{"compound": "Sc2InAlN4", "space_group": "P2/m", "system": "biaxially strained by -1% in the (001) plane", "method": "HSE06", "theoretical band gap [eV]": 2.5}
{"compound": "Cu2GeSTe2", "space_group": "P3m1", "method": "PET-MAD-S 1.6 (machine-learned potential)", "lowest q = 0 optical phonon frequency ν_opt (minus sign if imaginary) [cm⁻¹]": -104.4}
{"compound": "RuCo2Si6", "space_group": "P-3m1", "method": "r2SCAN", "unit-cell edge length a [Å]": 3.770, "cell parameter along the c axis [Å]": 9.692, "mass density [g/cm^3]": 5.394, "average distance from each atom to its closest neighbor [Å]": 2.286}
{"compound": "bismuth tellurochloride", "space_group": "P63mc", "system": "+4.5% biaxial strain in (0001), no Poisson relaxation", "method": "PBE+D3(BJ)", "remark": "doubtful", "direction-averaged optical dielectric constant": 8.913, "mean long-wavelength refractive index": 2.985}
{"compound": "InNi2BiSb2", "space_group": "R3m", "method": "PBE", "cell volume per atom [Å^3/atom]": 22}
{"compound": "IrPtCu9Al", "space_group": "Imm2", "system": "biaxially strained by -4.5% in the (001) plane", "method": "PW91", "electronic DOS in a window of about ±0.4 eV centered on the Fermi energy [states/eV per atom]": 0.383}
{"compound": "molybdenum monocarbide", "space_group": "P63mc", "method": "WC", "theoretical band gap [eV]": 0.0, "observed": "MoC (phase not stated): band gap 0 eV (a metal, no gap)"}
{"compound": "ScNi5", "space_group": "P6/mmm", "system": "biaxially strained by +2.4% in the (10-10) plane", "method": "r2SCAN", "electronic DOS in a window of about ±0.2 eV centered on the Fermi energy [states/eV per atom]": 0.781, "spin polarisation in the vicinity of the Fermi level [%]": -54.63, "largest single-site spin moment (m_max) [μ_B]": 0.573}
{"compound": "Mg3HgO4", "space_group": "P2/m", "method": "r2SCAN", "θD^el [K]": 483.8}
{"compound": "Zr2SiPb", "space_group": "Pmn21", "method": "PBEsol", "cell volume per atom [Å^3/atom]": 21}
{"compound": "Zr3S4", "space_group": "Cmmm", "system": "biaxially strained by +1.5% in the (100) plane", "method": "PET-OMat-S (machine-learned potential)", "strain energy per atom [meV per atom]": 4.677, "average in-plane normal stress (+ tensile, − compressive) [GPa]": 2.481}
{"compound": "Ba2ScNbO6", "space_group": "P4/mmm", "method": "PBEsol", "E_form [eV/atom]": -3.2}